Calculated properties

m-ZrO₂, O-site C, O site surrounded by 3 Zr atoms averaging 2.09 Å away, m_tot(q = +2) = 2 μB, m_tot(q = +1) = 1 μB, q = +1 not in its ground-state configuration / hybrid DFT (HSE06) (remark: one charge is never the lowest (negative U); the spin is unsure; such energies were too low in their lab check) / Eem^vert (e⁻ capture, initial q = +2) 1.23 eV / vertical absorption energy for exciting an electron from the defect at charge +1 to the conduction band 3.32 eV
(101) face of α-cristobalite (SiO₂) bearing 4.9 single silanols (≡Si–OH) per square nanometre, reaction O-AlEt2* + H2 → O-AlHEt* + C2H6 (co-reactant's ligand exchange; following O-H* + AlEt3 → O-AlEt2* + C2H6; the grafted Al is bonded to one O and one OH of the surface), simulation cell of area 1.63 nm² / HSE06-D3(BJ)//r2SCAN+rVV10 (remark: r2SCAN+rVV10 missed its lab check on barriers) / activation energy Ea measured from the adsorbed state 1.58 eV / transition-state energy relative to the separated reactants 1.49 eV / back-reaction barrier from the surface-bound products 1.45 eV
Si-N bond scission by aqueous HF in SiF₃-N(SiH₃)₂ (a model cluster for Si3N4), explicit solvation by 6 further H2O, 1 mol dm⁻³ etchant, by an associative mechanism / ωB97M-V/SMD//B3LYP-D4 (remark: this method missed its lab check; no saddle was found, so a constrained structure stands in for it) / ΔG‡(TS1) vs. separated reactants (Si–F formation + H transfer, 25 °C) 28.7 kJ mol⁻¹
oxygen interstitial close to the amorphous Al₂O₃/amorphous InGa₃Zn₂O₈ interface, 2.2 Å into amorphous InGa₃Zn₂O₈ from interface 1, bonded to 1 Al + 1 In + 1 Zn at charge +2 and to 2 Al + 1 Ga + 1 Zn at charge -2 / DFT (r2SCAN) (remark: one site in one model; one charge is only metastable; the glass itself may hold the carrier; includes a wider rearrangement of the stack; not converged with the cell's size; its depth differs with its charge; the same calculation in HSE06 missed its lab check) / E(0/-1) − EV, with EV of amorphous InGa₃Zn₂O₈ 1.76 eV
HfZrO4 (space group Pc), C on O's site next to N on O's site, polar orthorhombic phase, Hf and Zr in alternate (001) planes, charge 0, spin 1/2, on the O site with 2 Hf and 2 Zr at a mean 2.19 Å and the O site with 2 Hf and 2 Zr at a mean 2.19 Å, about C1 symmetry, nucleus: C with 1 N at 1.43 Å, 2 Zr at 2.19 to 2.20 Å and 2 Hf at 2.38 to 2.60 Å, part of the defect and with the most spin / PBEsol on HSE06 geometries / A_iso(¹³C) 33.3 MHz / axial component b of the carbon-13 hyperfine tensor (A∥ = a + 2b) 43.6 MHz / net unpaired spin inside the atomic Voronoi polyhedron 0.476 electrons
4H-SiC (space group P63mc), N on C's site next to S on C's site, in its lowest form at each charge / DFT (r2SCAN) (remark: the pair may not be bound; its two charges lie on unlike sites or axes; not checked against measurements) / charge-state transition level (2+/+) referenced to the VBM 1.63 eV / dε(+2/+1)/dP, referenced to the VBM 7 meV/GPa / pressure coefficient of the (+2/+1) transition level relative to the conduction band, as depth below the CBM -5 meV/GPa
post-reaction complex of the ligand exchange Rh(CH₃)Cl₂ + Al(CH₃)₃ → Rh(CH₃)₂Cl + Al(CH₃)₂Cl in the gas phase, multiplicity = 3 / ωB97M-V//ωB97X-D3(BJ) (remark: not checked against measurements) / enthalpy at 298 K with respect to the infinitely separated reactants -203.5 kJ mol⁻¹
anatase TiO2 (space group I41/amd), Zn on Ti's site, net spin 1 μB at charge +1 and 0 μB at charge 0 / DFT (r2SCAN) (remark: the same atoms are lower as another defect; such barriers missed their lab check, and real ones can be far lower) / classical activation energy for electron capture at charge +1, from the CC diagram 0.25 eV
2H-AlN, As in an interstitial position, neutral charge state with 1 unpaired electron / DFT (r2SCAN) / nearest-neighbor As–N distance 1.80 Å / spring constant for stretching between arsenic and the closest nitrogen atom 25.4 eV/Å² / nearest-neighbor As–Al distance 2.23 Å / spring constant for stretching between arsenic and the closest aluminum atom 15.8 eV/Å² / distance between As and its 2nd closest neighboring Al atom 2.25 Å / bond-stretching force constant between arsenic and its 2nd closest aluminum atom 13.5 eV/Å²
amorphous Ga-Zn-O with Ga:Zn = 2:1, Ga atom (bonded to 4 O; 3.28 Å from the defect) at an O vacancy (charge +2; the missing O was bonded to 2 Ga and 1 Zn; nearest metals Zn at 2.4 Å, Ga at 2.5 Å, Ga at 2.8 Å, Ga at 2.9 Å and Zn at 3.3 Å) / HSE06 on r2SCAN geometries (remark: such values missed their lab check; a learned potential made the glass; the sign means little, as η is near 1) / ⁷¹Ga QCC (C_Q) -15.8 MHz
InP (space group P6₃mc), hexagonal wurtzite, tensile loading parallel to [101̄0], cell otherwise free to deform / DFT (PBEsol) (remark: not checked against measurements) / engineering tensile strain at peak stress 20 %
zinc blende ZnSe (space group F4̄3m), H in an interstitial position, q = +1, no scattering by free electrons or holes / r2SCAN + T-matrix and Boltzmann transport (remark: this method missed its lab check on dopants that give free carriers; the defect's scattering is probably a little low; rough, as an atom is too loosely held to be harmonic) / concentration of defects at which the phonon thermal conductivity at 300 K falls by 10% 1.1e+19 cm⁻³ / concentration of defects at which the phonon thermal conductivity at 300 K falls by 50% 1.7e+20 cm⁻³